Simulation summary

We ran r²SCAN on HSE06 geometries on Cu_i in zincblende Si0.5Ge0.5 (an ordered alloy, charge 0, spin 1/2, about Td symmetry, nucleus: Ge with 4 Si at 2.40 to 2.41 Å, 4.86 Å from the atom with the most spin, mean of 4 alike) (remark: probably depends on the cell's size; the isotropic part lacks core polarization) and found that its isotropic ⁷³Ge hyperfine coupling a is -31.8 MHz and its axial ⁷³Ge hyperfine coupling b (A∥ = a + 2b) is -0.91 MHz.
We ran hybrid DFT (HSE06) on a nearest-neighbor F_O–Ge_Si pair in low quartz (silica) (charge 0, spin 1/2, about C1 symmetry, nucleus: Ge with 3 O at 1.75 to 1.77 Å, part of the defect and with the most spin) (remark: the isotropic part lacks core polarization) and found that its isotropic ⁷³Ge hyperfine coupling a is -714 MHz and its axial ⁷³Ge hyperfine coupling b (A∥ = a + 2b) is -21.9 MHz.